Computed values

- MgTeO4 (I-4): AFQMC cohesive energy 4.042 eV/atom
- t-zirconia, -1% uniaxial strain along [001]: rigid-ion Morse (force field) (remark: doubtful) energy relative to the unstrained cell 2.225 meV/atom, uniaxial stress, positive in tension -6.511 GPa
- SnZr2Mg (P4/mmm, tetragonal): DFT-r2SCAN formation energy -0.35 eV per atom
- Re4ZrHf (F-43m, cubic): optB88-vdW formation energy -0.35 eV per atom
- RuHfTi4 (P4/mmm, tetragonal): DFT-HSE06 formation energy -0.26 eV per atom
- W4Si3Ge5 (Imm2, orthorhombic), at 5 GPa: PET-OMAD-S (machine-learned potential) (remark: without LO-TO splitting) highest zone-center phonon 366 cm⁻¹
- PdNiTi2 (P4mm, tetragonal): PET-OMat-S (machine-learned potential) bulk modulus 132 GPa
- SrLaIr (Cmcm): DFT-PBEsol volume 31.7 Å³ per atom
- ScGaN2 (R-3m), -1% uniaxial strain along [0001]: DFT-r2SCAN lattice constant a 3.124 Å, lattice constant c 14.72 Å, density 5.713 g/cm³, mean distance to the nearest neighbour 2.167 Å, shortest distance from Ga to its first shell of neighbours 2.152 Å, longest distance from Ga to its first shell of neighbours 2.152 Å
- Ti3Se (Cmcm, orthorhombic): DFT-HSE06 volume 16.0 Å³ per atom
- Pd2LaMg2 (I4/mmm, tetragonal): rVV10 formation energy -0.67 eV per atom
- In3AlSb2As2 (C2), at 0.5 GPa: GLLB-SC calculated band gap 0.58 eV
- MgRbSbCl6 (P312, trigonal): AM05 volume 32.4 Å³ per atom
- Cu3Au-type InNi3: PBEsol+DMFT largest lasting moment of a d shell in the paramagnet 0.198 μB, largest instantaneous moment of a d shell 1.000 μB, mass enhancement of the quasiparticles 1.907
- Sr2Ru4GaGeAs2 (Amm2): DFT-PBEsol (remark: doubtful: it relaxed to a cell whose proportions differ from the given one's by over 8%) bulk modulus 93 GPa
- In2Ag2SeS3 (C2, monoclinic), +1.5% biaxial strain in the (001) plane, other dimensions held: DFT-HSE06 (remark: without LO-TO splitting) highest zone-center phonon 312 cm⁻¹
- Bi2Ba2O5 (Ima2, orthorhombic): DFT-r2SCAN (remark: without LO-TO splitting) highest zone-center phonon 588 cm⁻¹
- ZnCd4S3Te2 (R3m, rhombohedral): DFT-PBEsol (remark: without LO-TO splitting) highest zone-center phonon 308 cm⁻¹
- CuKCs2F6 (Fm-3m, cubic), -2.4% biaxial strain in the (111) plane, other dimensions held: DFT-HSE06 (remark: without LO-TO splitting) highest zone-center phonon 512 cm⁻¹
- GaAsSe4 (P-42c): PET-OMat-S+D3(BJ) (machine-learned potential) (remark: without LO-TO splitting) highest zone-center phonon 300 cm⁻¹
- VLa2CaO6 (R-3, rhombohedral): DFT-r2SCAN magnetic moment 0.10 μB per atom
- Pb2Ca2IBr7 (Cm): DD-r2SCANH calculated smallest direct gap 5.090 eV
- PtNiSi (P3m1): WC density of states within about 0.2 eV of the Fermi level 0.381 states/eV per atom
- L10 NiFe (P4/mmm), -1.5% uniaxial strain along [100]: TPSS (remark: doubtful) mean Fermi velocity 4.739 10⁵ m/s
- CaMn2P2 (P-3m1), -0.75% uniaxial strain along [0001]: DFT-PBEsol volume 16.0 Å³ per atom
- RbIF2 (P63/mmc), on the lattice of CsIF2: DFT-HSE06 calculated band gap 3.70 eV
- Cd4Mg2TeSSe4 (C2/m, monoclinic), -2.25% biaxial strain in the (001) plane, other dimensions held: SevenNet-l3i5 (machine-learned potential) energy relative to the unstrained cell 10.56 meV/atom, mean in-plane stress, positive in tension -3.390 GPa
- Sn4Pd4SrBa (P-1, triclinic): DFT-PBEsol density 7.827 g/cm³, mean distance to the nearest neighbour 2.775 Å, lattice constant a 6.217 Å, lattice constant b 6.354 Å, lattice constant c 6.576 Å, mean distance from Ba to its 18 nearest neighbours 3.647 Å
- Cd2Rb2SSe2 (C2/m, monoclinic): PET-OMAD-S (machine-learned potential) lowest optical phonon at the zone centre (negative if imaginary) 25.24 cm⁻¹
- Sn2GeSi9 (P3m1, trigonal): PET-MAD-S 1.6 (machine-learned potential) volume 22.6 Å³ per atom
- Cu2InGaS4 (I-4), +1.5% uniaxial strain along [110]: DFT-HSE06 calculated band gap 1.68 eV
- ZrInAl2 (I-4m2): MACE-MPA-0 (machine-learned potential) elastic constant C44 69.44 GPa, Poisson's ratio (Hill average) 0.202, longitudinal speed of sound in a polycrystal 5.820 km/s, transverse speed of sound in a polycrystal 3.558 km/s, elastic Debye temperature 439.0 K